ordered Ga0.5Al0.5P [P-4m2], neutral P self-interstitial, calculated in a cell of 32 atoms; GGA-PBEsol; highest spin moment of any atom 0.127 μB
SnTiBa2O6 [Fm-3m], neutral vacant Ba site, calculated in a cell of 30 atoms; r2SCAN+D3(BJ); highest spin moment of any atom 0.153 μB
MnN2O6 [Pa-3]; GGA-PBE; highest spin moment of any atom 4.413 μB
V2EuLaO8 [I-4m2]; HSE; highest spin moment of any atom 5.921 μB
BP, O substituting for P in a sheet, 1 in 16; HSEsol; highest spin moment of any atom 0.088 μB
AuNaF4 [I4/mcm], neutral vacant F site, calculated in a cell of 24 atoms; GGA-PBEsol; highest spin moment of any atom 0.618 μB
RuWO4, (100) thin film, ~10 Å thick ({110} of the parent tetragonal lattice), outermost O replaced by S; HSE; highest spin moment of any atom 0.783 μB
TiBrCl [P4/nmm], (100) face, film thickness 9.2 Å; HSE; highest spin moment of any atom 1.601 μB
MnPS3, sheet; GGA-PBE; highest spin moment of any atom 4.213 μB
GaTiCl6 [R3], two-dimensional crystal, 1-layer-thick film; GGA-PBEsol; highest spin moment of any atom 0.620 μB
ordered Sn1.5Ge1.5N4 [R-3m], Al-for-Ge substitution (4-fold site), 1/6 substitution; GGA-PBEsol; highest spin moment of any atom 0.080 μB
perovskite NiKF3 [Pm-3m]; SCAN; highest spin moment of any atom 1.705 μB; vs lab value: ordered moment = 2.2 μB (perovskite, for Ni)
Cs2NiO2 [I4/mmm]; GGA-PBEsol; highest spin moment of any atom 1.181 μB
Fe2Sr3O5 [Immm], (010) face, film thickness 3.8 Å; r²SCAN; highest spin moment of any atom 3.104 μB
Cu2CoSnS4 [I-42m]; PBE+U; highest spin moment of any atom 2.578 μB
MnCl2 [C2/m]; DFT-LDA; highest spin moment of any atom 4.357 μB